When VTeS2 (space group P2/m) is calculated with r2SCAN+rVV10, the magnetization is 0.10 T and the spin polarisation at the Fermi level is 9 %.
When MnNb4Ru5 (space group C2/m) is calculated with r2SCAN, the magnetization is 0.21 T and the spin polarisation at the Fermi level is -15 %.
When Cr4PdV5 (space group P4/mmm) is calculated with r2SCAN, the magnetization is 0.029 T and the spin polarisation at the Fermi level is -71 %.
When KEu(SO4)2·H2O (space group P21/c) is calculated with r2SCAN, the magnetization is 0.37 T.
We ran r2SCAN+rVV10 on Ba2SSb2Sc2 (space group I4/mmm) and found that its magnetization is 0.064 T and its spin polarisation at the Fermi level is 42 %.
When Li3Np2RhSe6 (space group C2/m) is calculated with r2SCAN, the magnetization is 0.35 T.
Measurements on PdF3 (LiSbF6 type, R-3) find a saturation moment per atom of 0.225 μB (4.2 K, magnetization vs 1/H). We ran r2SCAN on palladium(II,IV) fluoride (space group R-3c) and found that its magnetization is 0.23 T and its spin polarisation at the Fermi level is 100 %.
When Co3NiRh4 (space group I4/mmm) is calculated with r2SCAN, the magnetization is 1.27 T and the spin polarisation at the Fermi level is -55 %.
When InTi4Te8 (space group R-3m) is calculated with r2SCAN+rVV10, the magnetization is 0.025 T and the spin polarisation at the Fermi level is 37 %.
We ran r2SCAN on GaMnNiPt (space group F-43m) and found that its magnetization is 1.01 T and its spin polarisation at the Fermi level is -50 %.
We ran r2SCAN on La5Zn3 (space group I4/mcm) and found that its magnetization is 0.008 T and its spin polarisation at the Fermi level is 3 %.
When Ce3NS3 (space group Pnma) is calculated with r2SCAN, the magnetization is 0.21 T and the spin polarisation at the Fermi level is 91 %.
We ran r2SCAN+U on B2O6PuYb (space group R-3) and found that its magnetization is 0.38 T and its spin polarisation at the Fermi level is 100 %.
When As3Ca2NiRh4 (space group P-4m2) is calculated with r2SCAN, the magnetization is 0.067 T and the spin polarisation at the Fermi level is 7 %.
We ran r2SCAN on CoAs (space group Pnma) and found that its magnetization is 0.15 T and its spin polarisation at the Fermi level is 48 %.
When In3Sc3Zn (space group C2/m) is calculated with r2SCAN, the magnetization is 0.062 T and the spin polarisation at the Fermi level is 19 %.